Computed values

scandium trialuminide (space group Pm-3m), random substitution of scandium by tantalum, Sc-site fraction 48%, overall site fraction 12.0/100, no phonons, direction-averaged
functional: LDA + Kubo-Greenwood on PBEsol geometries
residual (zero-temperature) resistivity: 32.1 μΩ cm
residual resistivity per unit defect concentration: 2.7 μΩ cm per % of sites

titanium disilicide (space group Fddd), random substitution of silicon by sulfur, Si-site fraction 9%, overall site fraction 6.2/100, no phonons, direction-averaged
functional: r2SCAN + Kubo-Greenwood on PBEsol geometries
remark: over 15% unsure, as the sampled cells differ; the extrapolation to zero broadening is over 20% unsure
residual (zero-temperature) resistivity: 40.8 μΩ cm
residual resistivity per unit defect concentration: 6.6 μΩ cm per % of sites

wolfram (space group Im-3m), random substitution of tungsten by molybdenum, defect-to-lattice-site ratio 25.0:100, frozen ions, orientationally averaged
functional: PBEsol + Kubo-Greenwood
remark: the extrapolation to zero broadening is over 20% unsure; spin-orbit coupling, which is left out, would probably raise it
residual (zero-temperature) resistivity: 1.2 μΩ cm
residual resistivity per unit defect concentration: 0.048 μΩ cm per % of sites